DFT results

(0001) surface of β-Si3N4 bearing 6.0 OH and 6.0 NH per nm², after 0.7 OH per nm² were replaced by F, 1.50 nm² cell by r2SCAN+rVV10 (remark: the starting surface has a lower form) → mean Bader charge of added F bonded to 1 Si -0.88 e, d(F-Si), mean for added F bonded to 1 Si 1.597 Å
(-111) surface of monoclinic ZrO2, bare at first, then loaded with 1.5 HF per nm², 1.33 nm² cell by r2SCAN+rVV10 → mean Bader charge of added F bonded to 1 Zr -0.78 e, d(F-Zr), mean for added F bonded to 1 Zr 2.059 Å
hydroxylated m-HfO2(001) (7.6 bridging OH nm⁻²) after exchange of 0.9 OH nm⁻² for Br, 1.05 nm² cell by r2SCAN+rVV10 → mean Bader charge of added Br bonded to 1 Hf -0.71 e, d(Br-Hf), mean for added Br bonded to 1 Hf 2.804 Å
a rearranged form of bare β-Ga2O3(010), after adsorbing 0.7 HF per nm², 1.37 nm² cell by r2SCAN+rVV10 (remark: a rebuilt layer, which a real surface needn't reach) → mean Bader charge of added H bonded to 1 O 0.65 e, d(H-O), mean for added H bonded to 1 O 0.993 Å
Cl-covered Pt(111) at a coverage of 15.0 Cl atoms/nm², starting from the clean surface, 0.80 nm² cell by r2SCAN+rVV10 (remark: a rebuilt layer, which a real surface needn't reach; r2SCAN+rVV10's magnetism here may be an artefact) → average Bader partial charge on added Cl with 2-fold Pt coordination and at least one bonded Pt more than 0.6 Å above it -0.28 e, mean Cl–Pt bond distance for added Cl coordinated to 2 Pt and lying more than 0.6 Å below at least one of them 2.334 Å
clean (10-10) surface of AlN following HF adsorption to a coverage of 3.2 molecules/nm², 0.93 nm² cell by r2SCAN+rVV10 → mean Bader charge of added F bonded to 1 Al -0.89 e, d(F-Al), mean for added F bonded to 1 Al 1.669 Å
initially bare rutile-phase TiO2(110) with O replaced by Cl (2 Cl per O) at an areal density of 0.9 O nm⁻², 1.15 nm² cell by r2SCAN+rVV10 (remark: a rebuilt layer, which a real surface needn't reach; sensitive to the slab's thickness) → mean Bader charge of added Cl bonded to 2 Ti -0.63 e, d(Cl-Ti), mean for added Cl bonded to 2 Ti 2.455 Å
rearranged configuration of a-Al2O3 with surface OH after HCl adsorption at 3.6 molecules/nm², 1.11 nm² cell by r2SCAN+rVV10 (remark: a rebuilt layer, which a real surface needn't reach; one patch of a glass that a learned potential made) → mean Bader charge of added Cl bonded to 1 Al -0.82 e, d(Cl-Al), mean for added Cl bonded to 1 Al 2.197 Å
H-covered Ir(100) at a coverage of 20.4 H atoms/nm², starting from the clean surface, 1.18 nm² cell by r2SCAN+rVV10 → mean Bader charge of added H bonded to 2 Ir -0.10 e, d(H-Ir), mean for added H bonded to 2 Ir 1.765 Å
initially bare MgO(100), after adsorbing 11.4 HCl per nm², 1.41 nm² cell by r2SCAN+rVV10 (remark: a rebuilt layer, which a real surface needn't reach) → mean Bader charge of added H bonded to 1 O 0.59 e, d(H-O), mean for added H bonded to 1 O 0.974 Å
rearranged hydroxylated h-La2O3(0001) (OH-terminated) + 1.7 adsorbed HCl/nm², 1.20 nm² cell by r2SCAN+rVV10 (remark: a rebuilt layer, which a real surface needn't reach) → mean Bader charge of added Cl bonded to 2 La -0.80 e, d(Cl-La), mean for added Cl bonded to 2 La 3.066 Å
Si(110):H, one H on each top Si atom, after substituting Br for 2.4 H per nm², 1.25 nm² cell by r2SCAN+rVV10 → mean Bader charge of added Br bonded to 1 Si -0.69 e, d(Br-Si), mean for added Br bonded to 1 Si 2.256 Å
previously adsorbate-free (111) face of bixbyite-structure In2O3 carrying 20.3 hydrogen adatoms per square nanometer, 1.78 nm² cell by r2SCAN+rVV10 (remark: a rebuilt layer, which a real surface needn't reach; electrons probably enter the slab's conduction band, so it's sensitive to the cell and method) → mean Bader charge of added H bonded to 1 O 0.60 e, d(H-O), mean for added H bonded to 1 O 0.977 Å
Cl-covered Al(100) at a coverage of 12.6 Cl atoms/nm², starting from the clean surface, 1.27 nm² cell by r2SCAN+rVV10 (remark: a rebuilt layer, which a real surface needn't reach) → mean Bader charge of added Cl bonded to 1 Al -0.82 e, d(Cl-Al), mean for added Cl bonded to 1 Al 2.100 Å
initially bare α-quartz SiO2(0001), closed by siloxane bridges, after replacing 4.9 O per nm² by 2 F each, 1.44 nm² cell by r2SCAN+rVV10 (remark: a rebuilt layer, which a real surface needn't reach) → mean Bader charge of added F bonded to 1 Si -0.86 e, d(F-Si), mean for added F bonded to 1 Si 1.567 Å
initially bare W(110), after adsorbing 7.1 Cl per nm², 0.85 nm² cell by r2SCAN+rVV10 → mean Bader charge of added Cl bonded to 3 W -0.61 e, d(Cl-W), mean for added Cl bonded to 3 W 2.586 Å
surface obtained from bare a-InGaZnO4 by exchanging 3.4 O per nm² for 2 F apiece, 1.16 nm² cell by r2SCAN+rVV10 (remark: a rebuilt layer, which a real surface needn't reach; one patch of a glass that a learned potential made) → mean Bader charge (added F bonded to 1 Ga and 1 In) -0.76 e, mean F-Ga bond length (added F bonded to 1 Ga and 1 In) 1.899 Å, mean F-In bond length (added F bonded to 1 Ga and 1 In) 2.146 Å
initially bare NiAl(110), after adsorbing 13.0 H per nm², 0.92 nm² cell by r2SCAN+rVV10 → mean Bader charge (added H bonded to 1 Al and 1 Ni) -0.55 e, mean H-Ni bond length (added H bonded to 1 Al and 1 Ni) 1.573 Å, mean H-Al bond length (added H bonded to 1 Al and 1 Ni) 1.784 Å
clean (10-10) surface of GaN following HCl adsorption to a coverage of 9.1 molecules/nm², 0.99 nm² cell by r2SCAN+rVV10 (remark: a rebuilt layer, which a real surface needn't reach) → mean Bader charge of added Cl bonded to 1 Ga -0.58 e, d(Cl-Ga), mean for added Cl bonded to 1 Ga 2.136 Å
(2×1)-reconstructed Si0.5Ge0.5(100) surface with every dimer atom capped by a single Cl, after adsorbing 6.5 × 10¹⁴ O atoms/cm², 1.23 nm² cell by r2SCAN+rVV10 (remark: a rebuilt layer, which a real surface needn't reach; one random arrangement of the alloy) → mean Bader charge of added O bonded to 2 Si -1.68 e, d(O-Si), mean for added O bonded to 2 Si 1.631 Å
Mo(110) with 14.3 × 10¹⁴ Cl atoms/cm² adsorbed onto its 0.5 ML (2×1) phase of threefold-hollow O, 1.12 nm² cell by r2SCAN+rVV10 (remark: a rebuilt layer, which a real surface needn't reach) → mean Bader charge of added Cl bonded to 1 Mo -0.50 e, d(Cl-Mo), mean for added Cl bonded to 1 Mo 2.279 Å
hydroxylated wurtzite ZnO(0001) with 5.6 nm⁻² bridging OH, dosed to an adsorbed HF coverage of 5.5 nm⁻², 1.08 nm² cell by r2SCAN+rVV10 (remark: a rebuilt layer, which a real surface needn't reach; the polar slab has an unscreened field) → mean Bader charge of added F bonded to 1 Zn -0.78 e, d(F-Zn), mean for added F bonded to 1 Zn 1.911 Å
Cl adsorbed on clean GaAs(110), coverage 17.7 nm⁻², 1.35 nm² cell by r2SCAN+rVV10 (remark: a rebuilt layer, which a real surface needn't reach) → mean Bader charge of added Cl bonded to 1 Ga -0.58 e, d(Cl-Ga), mean for added Cl bonded to 1 Ga 2.159 Å
H-covered Ni(111) at a coverage of 14.4 H atoms/nm², starting from the clean surface, 0.62 nm² cell by r2SCAN+rVV10 → mean atoms-in-molecules (AIM) charge on added H attached to 3 Ni in an fcc hollow -0.25 e, mean bonded H–Ni interatomic distance for added hydrogen occupying an fcc hollow and attached to 3 Ni 1.670 Å